Within r²SCAN, layered hexagonal GaN doped with 16.7 cat% B, held flat (clamped to the wurtzite phase's (0001) plane at -3% biaxial strain, one quasi-random Ga40B8N48 cell) (remark: not checked against measurements) is found to have a relative energy with respect to the wurtzite film of 425.7 meV per formula unit. layered hexagonal AlN doped with 16.7 cat% Lu, held flat (clamped to the wurtzite phase's (0001) plane at -3% biaxial strain, one quasi-random Al40Lu8N48 cell) was studied in LDA (remark: not checked against measurements), where its relative energy with respect to the wurtzite film equals 596.0 meV per formula unit. Within PBEsol, layered hexagonal Al<sub>0.67</sub>Sc<sub>0.33</sub>N doped with 8.33 cat% Y, held flat (clamped to the wurtzite phase's (0001) plane at -1% biaxial strain, one quasi-random Al28Sc16Y4N48 cell) (remark: not checked against measurements) is found to have a relative energy with respect to the wurtzite film of 241.2 meV per formula unit. Within r²SCAN, layered hexagonal ZnO doped with 50 cat% Mg, held flat (clamped to the wurtzite phase's (0001) plane at +1% biaxial strain, one quasi-random Zn24Mg24O48 cell) (remark: not checked against measurements) is found to have a relative energy with respect to the wurtzite film of 123.1 meV per formula unit. layered hexagonal AlN doped with 33.3 cat% Gd, held flat (clamped to the wurtzite phase's (0001) plane at +2% biaxial strain, one quasi-random Al32Gd16N48 cell) was studied in r²SCAN (remark: not checked against measurements), where its relative energy with respect to the wurtzite film equals 280.5 meV per formula unit. layered hexagonal (held flat) GaN with Gd on 8.33% of the cation sites (clamped to the wurtzite phase's (0001) plane at -3% biaxial strain, one quasi-random Ga44Gd4N48 cell) was studied in LDA (remark: not checked against measurements), where its relative energy with respect to the wurtzite film equals 600.5 meV per formula unit. layered hexagonal AlN doped with 8.33 cat% Lu, held flat (clamped to the wurtzite phase's (0001) plane at -1% biaxial strain, one quasi-random Al44Lu4N48 cell) was studied in LDA (remark: not checked against measurements), where its relative energy with respect to the wurtzite film equals 450.8 meV per formula unit. layered hexagonal AlN doped with 33.3 cat% Sc, held flat (clamped to the wurtzite phase's (0001) plane at +2% biaxial strain, one quasi-random Al32Sc16N48 cell) was studied in LDA (remark: not checked against measurements), where its relative energy with respect to the wurtzite film equals 66.3 meV per formula unit. Within r²SCAN, layered hexagonal (held flat) Al0.67Sc0.33N with La on 16.7% of the cation sites (clamped to the wurtzite phase's (0001) plane at +1% biaxial strain, one quasi-random Al24Sc16La8N48 cell) (remark: not checked against measurements) is found to have a relative energy with respect to the wurtzite film of 219.0 meV per formula unit. Within r²SCAN, layered hexagonal (held flat) GaN with B on 4.17% of the cation sites (clamped to the wurtzite phase's (0001) plane at 0% biaxial strain, one quasi-random Ga46B2N48 cell) (remark: not checked against measurements) is found to have a relative energy with respect to the wurtzite film of 526.1 meV per formula unit. Within HSE06 on r2SCAN+rVV10 geometries, layered hexagonal GaN doped with 8.33 cat% B, held flat (clamped to the wurtzite phase's (0001) plane at +1% biaxial strain, one quasi-random Ga44B4N48 cell) (remark: not checked against measurements) is found to have a relative energy with respect to the wurtzite film of 444.5 meV per formula unit. Within r²SCAN, layered hexagonal GaN doped with 50 cat% Sc, held flat (clamped to the wurtzite phase's (0001) plane at -3% biaxial strain, one quasi-random Ga24Sc24N48 cell) (remark: not checked against measurements) is found to have a relative energy with respect to the wurtzite film of 380.5 meV per formula unit. Within r²SCAN, layered hexagonal Al<sub>0.75</sub>Sc<sub>0.25</sub>N doped with 8.33 cat% Y, held flat (clamped to the wurtzite phase's (0001) plane at -1% biaxial strain, one quasi-random Al32Sc12Y4N48 cell) (remark: not checked against measurements) is found to have a relative energy with respect to the wurtzite film of 350.8 meV per formula unit. layered hexagonal AlN doped with 41.7 cat% Sc, held flat (clamped to the wurtzite phase's (0001) plane at -1% biaxial strain, one quasi-random Al28Sc20N48 cell) was studied in LDA (remark: not checked against measurements), where its relative energy with respect to the wurtzite film equals 160.0 meV per formula unit. layered hexagonal (held flat) AlN with Mg on 25% of the cation sites and Ta on 12.5% of the cation sites (clamped to the wurtzite phase's (0001) plane at -1% biaxial strain, one quasi-random Al30Mg12Ta6N48 cell) was studied in HSE06 on r2SCAN+rVV10 geometries (remark: not checked against measurements), where its relative energy with respect to the wurtzite film equals 298.2 meV per formula unit. layered hexagonal (held flat) GaN with Sc on 16.7% of the cation sites (clamped to the wurtzite phase's (0001) plane at +2% biaxial strain, one quasi-random Ga40Sc8N48 cell) was studied in HSE06 on r2SCAN+rVV10 geometries (remark: not checked against measurements), where its relative energy with respect to the wurtzite film equals 355.8 meV per formula unit. Within r²SCAN, layered hexagonal Al<sub>0.67</sub>Sc<sub>0.33</sub>N doped with 8.33 cat% La, held flat (clamped to the wurtzite phase's (0001) plane at +3% biaxial strain, one quasi-random Al28Sc16La4N48 cell) (remark: not checked against measurements) is found to have a relative energy with respect to the wurtzite film of 154.5 meV per formula unit. Within LDA, layered hexagonal GaN doped with 16.7 cat% La, held flat (clamped to the wurtzite phase's (0001) plane at -1% biaxial strain, one quasi-random Ga40La8N48 cell) (remark: not checked against measurements) is found to have a relative energy with respect to the wurtzite film of 467.1 meV per formula unit. layered hexagonal GaN doped with 33.3 cat% Sc, held flat (clamped to the wurtzite phase's (0001) plane at -1% biaxial strain, one quasi-random Ga32Sc16N48 cell) was studied in r²SCAN (remark: not checked against measurements), where its relative energy with respect to the wurtzite film equals 382.0 meV per formula unit. layered hexagonal (held flat) GaN with Sc on 41.7% of the cation sites (clamped to the wurtzite phase's (0001) plane at -3% biaxial strain, one quasi-random Ga28Sc20N48 cell) was studied in LDA (remark: not checked against measurements), where its relative energy with respect to the wurtzite film equals 455.3 meV per formula unit. layered hexagonal (held flat) ZnO with Mg on 33.3% of the cation sites (clamped to the wurtzite phase's (0001) plane at -3% biaxial strain, one quasi-random Zn32Mg16O48 cell) was studied in HSE06 on r2SCAN+rVV10 geometries (remark: not checked against measurements), where its relative energy with respect to the wurtzite film equals 361.0 meV per formula unit. Within r²SCAN, layered hexagonal AlN doped with 16.7 cat% La, held flat (clamped to the wurtzite phase's (0001) plane at 0% biaxial strain, one quasi-random Al40La8N48 cell) (remark: not checked against measurements) is found to have a relative energy with respect to the wurtzite film of 428.3 meV per formula unit. Within LDA, layered hexagonal Al<sub>0.67</sub>Sc<sub>0.33</sub>N doped with 8.33 cat% B, held flat (clamped to the wurtzite phase's (0001) plane at -3% biaxial strain, one quasi-random Al28Sc16B4N48 cell) (remark: not checked against measurements) is found to have a relative energy with respect to the wurtzite film of 282.0 meV per formula unit. layered-hexagonal AlN with zero layer buckling imposed (clamped to the wurtzite phase's (0001) plane at 0% biaxial strain) was studied in LDA (remark: not checked against measurements), where its relative energy with respect to the wurtzite film equals 405.3 meV per formula unit. Within r²SCAN, layered hexagonal AlN doped with 8.33 cat% La, held flat (clamped to the wurtzite phase's (0001) plane at 0% biaxial strain, one quasi-random Al44La4N48 cell) (remark: not checked against measurements) is found to have a relative energy with respect to the wurtzite film of 444.3 meV per formula unit. layered hexagonal AlN doped with 8.33 cat% Sc, held flat (clamped to the wurtzite phase's (0001) plane at +1% biaxial strain, one quasi-random Al44Sc4N48 cell) was studied in r²SCAN (remark: not checked against measurements), where its relative energy with respect to the wurtzite film equals 311.4 meV per formula unit. layered hexagonal Al<sub>0.75</sub>Sc<sub>0.25</sub>N doped with 16.7 cat% La, held flat (clamped to the wurtzite phase's (0001) plane at -1% biaxial strain, one quasi-random Al28Sc12La8N48 cell) was studied in r²SCAN (remark: not checked against measurements), where its relative energy with respect to the wurtzite film equals 344.5 meV per formula unit. Within HSE06 on r2SCAN+rVV10 geometries, layered hexagonal (held flat) AlN with B on 16.7% of the cation sites (clamped to the wurtzite phase's (0001) plane at 0% biaxial strain, one quasi-random Al40B8N48 cell) (remark: not checked against measurements) is found to have a relative energy with respect to the wurtzite film of 360.9 meV per formula unit. Within HSE06 on r2SCAN+rVV10 geometries, AlN with dual cation substitution by Mg (16.7%) and Ta (8.33%) in the layered-hexagonal (h-BN-type) phase, layers held planar (clamped to the wurtzite phase's (0001) plane at 0% biaxial strain, one quasi-random Al36Mg8Ta4N48 cell) (remark: not checked against measurements) is found to have a relative energy with respect to the wurtzite film of 318.0 meV per formula unit. Within LDA, layered hexagonal (held flat) AlN with Ca on 8.33% of the cation sites and Si on 8.33% of the cation sites (clamped to the wurtzite phase's (0001) plane at -3% biaxial strain, one quasi-random Al40Ca4Si4N48 cell) (remark: not checked against measurements) is found to have a relative energy with respect to the wurtzite film of 626.4 meV per formula unit. layered hexagonal (held flat) Al0.67Sc0.33N with B on 16.7% of the cation sites (clamped to the wurtzite phase's (0001) plane at -1% biaxial strain, one quasi-random Al24Sc16B8N48 cell) was studied in r²SCAN (remark: not checked against measurements), where its relative energy with respect to the wurtzite film equals 234.6 meV per formula unit. Within LDA, layered hexagonal AlN doped with 8.33 cat% In, held flat (clamped to the wurtzite phase's (0001) plane at -1% biaxial strain, one quasi-random Al44In4N48 cell) (remark: not checked against measurements) is found to have a relative energy with respect to the wurtzite film of 532.4 meV per formula unit.